DFT results

vdW-DF-cx predicts that CoNiAl2 in P21, monoclinic (remark: doubtful: it includes the strain energy of another functional's geometry) has a heat of formation of -0.53 eV per atom.
LAK gives SnSi3 in P3m1, trigonal a heat of formation of 0.20 eV per atom.
GGA-PBEsol predicts that InGa2Al3As6 in Cm, monoclinic has a heat of formation of -0.35 eV per atom.
revPBE gives FeCoNi in I4mm, tetragonal (remark: doubtful: it includes the strain energy of another functional's geometry) a heat of formation of 0.02 eV per atom.
r²SCAN predicts that Pb5SSe2Te2 in R3m, rhombohedral has a heat of formation of -0.60 eV per atom.
DFT-LDA gives LaTi2BiO6 in Pmm2, orthorhombic (remark: doubtful: it includes the strain energy of another functional's geometry) a heat of formation of -2.93 eV per atom.
GGA-PBEsol predicts that LiBiTi2O6 in R3 has a heat of formation of -2.52 eV per atom.
TPSS gives YScTaNbO8 in P2, monoclinic a heat of formation of -3.14 eV per atom.